Crystal, Symmetry, Case, Theory, Remark, Result
"Be+Sn co-substituted GaN in the zinc blende structure (cation site fractions: Be 16.7%, Sn 16.7%)", -, "fully relaxed Ga₃₂Be₈Sn₈N₄₈ supercell, one special quasi-random structure", HSE06 on r2SCAN+rVV10 geometries, not checked against measurements, highest filled level relative to the wurtzite phase's (aligned at the anions) -0.25 eV; lowest empty level relative to the wurtzite phase's (aligned at the anions) -0.02 eV
InGaZnO₄ with an amorphous structure, -, "In atom (bonded to 6 O; 3.65 Å from the defect) at an O vacancy (charge +2; the missing O was bonded to 1 In, 1 Ga and 1 Zn; nearest metals Zn at 2.3 Å, In at 2.6 Å, Ga at 2.7 Å, Zn at 3.2 Å and In at 3.4 Å)", DFT-r2SCAN, "such values missed their lab check, which had only other elements; a learned potential made the glass", quadrupole coupling C_Q of ¹¹⁵In -129 MHz; field-gradient asymmetry η 0.51
bare RuAl(110) surface, -, "surface Ru atom (bonded to 6 Al and 4 Ru, and to Al of the adsorbate; level with the adsorbate-free surface's top heavy atom) beside reacted AlMe2(OiPr) (split into C4H10AlO (on Al and Ru) and CH3 (on Ru)), areal coverage of 1.00 per square nanometer", r2SCAN ΔSCF on r2SCAN+rVV10 geometries, "its lab check passed, but had no case like this; other products may be lower", core-level Ru 3d5/2 binding-energy shift (relative to the substrate's own line) -0.12 eV; initial-state part of the Ru 3d5/2 shift (relative to the substrate's own line) -0.07 eV; final-state (screening) part of the Ru 3d5/2 shift (relative to the substrate's own line) -0.05 eV
isolated system of two neutral bromine atoms, -, most stable electronic state found within the spin-unrestricted approach, scalar-relativistic Hartree-Fock, unlike r2SCAN's, net number of unpaired spins (0.4 Å apart) 2
unsupported (001) nanosheet comprising 6 cationic layers of t-ZrO₂ (P42/nmc), -, "top and bottom surfaces each with 1 NH₃ added per 26 Å², Miller indices of the 3.6 × 3.6 × 5.2 Å cell", HSE06 on r2SCAN+rVV10 geometries, "not checked against measurements; the film left that phase as it relaxed, and what it became depends on the search; sensitive to the arrangement of H", magnitude of the difference between its faces' vacuum levels 0.04 eV
B at the (10-12)[1-210] symmetric tilt grain boundary in hcp Ru, -, one solute atom per 0.69 nm², DFT-PBEsol, only its sign in r2SCAN was checked against measurements, Rice-Wang change in the work of separation per solute atom (negative if embrittling) (solute at its most stable site on either fracture surface) -1.07 eV
NiSi, Pnma, "MnP-type structure, axes b < a < c, in tension along [010], other stresses relaxed", DFT-PBEsol, "not well converged with the k-mesh, so an early peak may not be real", true tensile stress (at 1% tensile strain) 0.96 GPa; true tensile stress (at 2.5% tensile strain) 2.42 GPa; true tensile stress (at 5% tensile strain) 5.51 GPa; true tensile stress (at 7.5% tensile strain) 8.62 GPa; true tensile stress (at 10% tensile strain) 9.55 GPa; true tensile stress (at 12.5% tensile strain) 10.7 GPa
Co + Sn system (two neutral atoms in free space), -, "zero of energy at infinitely separated atoms, lowest electronic state obtained", scalar-relativistic Hartree-Fock, not checked against measurements, interaction energy (2.2 Å apart) 0.675 eV